First-principles data

| Formula | Space group | Case | Functional | Remark | Resistivity ρ at 300 K [μΩ cm] | observed |
|---|---|---|---|---|---|---|
| rhombohedral Sr2IrGa | #160 | - | PBEsol | - | 32.7 | - |
| tetragonal MgPd5Te | #123 | - | PBEsol | - | 17.5 | - |
| hexagonal Sc3CoAl3Sn2 | #189 | at the lattice parameters of Sc3CoAl3Ge2 | r²SCAN | - | 22.6 | - |
| tetragonal TiRu2RhAl2 | #99 | - | PBEsol | - | 8.3 | - |
| tetragonal Sc2ZrAlN | #123 | - | r²SCAN | - | 25.8 | - |
| L12 LaSn3 | #221 | - | PBEsol | - | 19.3 | resistivity = 19.5 μΩ cm (AuCu3 type, single crystal, 300 K, four-probe dc) |
| tetragonal HfIrAu2 | #123 | - | PBEsol | - | 33.0 | - |
| tetragonal HfCo2B2 | #139 | - | r²SCAN | - | 7.7 | - |
| tetragonal CaLu2Ru | #123 | - | PBEsol | - | 13.4 | - |
| tetragonal Nb3TaMo4 | #123 | - | r²SCAN | - | 4.9 | - |
| tetragonal BaCd2PtSi | #107 | - | r²SCAN | - | 21.6 | - |
| orthorhombic TiPtCu2 | #63 | - | r²SCAN | - | 65.3 | - |
| hexagonal Ag5Zn | #187 | - | PBEsol | - | 3.2 | - |
| tetragonal La2AgAl7 | #99 | - | PBEsol | - | 38.9 | - |
| hexagonal HfMoN2 | #174 | - | PBEsol | - | 42.6 | - |
| tetragonal BaPt2Ga2 | #139 | at the lattice parameters of BaAu2Ga2 | PBEsol | - | 31.7 | - |
| LaNiCuSi | P63mc | on the lattice of SrNiCuSi | PBEsol | - | 40.8 | - |
| orthorhombic NbMo2 | #65 | at the lattice parameters of WMo2 | r²SCAN | - | 4.2 | - |
| rhombohedral BaRhSi2 | #166 | - | PBEsol | - | 51.3 | - |
| tetragonal AgLaCu | #129 | - | PBEsol | - | 62.7 | - |
| cubic TiRhCu4 | #216 | - | PBEsol | - | 30.1 | - |
| rhombohedral HfTiNS | #160 | - | PBEsol | - | 28.4 | - |
| trigonal Ga3AlN2P2 | #156 | uniaxial [11-20] strain of -0.75% | PBEsol | doubtful | 50.0 | - |
| HfGaSe | P4/nmm | - | PBEsol | - | 25.6 | - |
| trigonal BaMgAu2Zn2 | #164 | at the lattice parameters of BaMgAu2Al2 | PBEsol | - | 21.1 | - |
| trigonal TaZrVN3 | #143 | at the lattice parameters of TaNbVN3 | r²SCAN | - | 51.0 | - |
| LaMgAg | I4/mmm | - | PBEsol | - | 69.6 | - |
| NiAs-type TiAs | - | +3% shear deformation between [11-20] and [1-100] | PBEsol | - | 37.7 | - |
| monoclinic W5Mo3 | #6 | - | r²SCAN | - | 15.4 | - |
| rhombohedral VNb2C2 | #166 | - | r²SCAN | - | 17.9 | - |
| C54 TiSi2 | #70 | - | r²SCAN | - | 11.2 | resistivity = 18 μΩ cm (298 K) |
| MgAgCu2 | P4/mmm | on the lattice of MgRhCu2 | r²SCAN | - | 3.1 | - |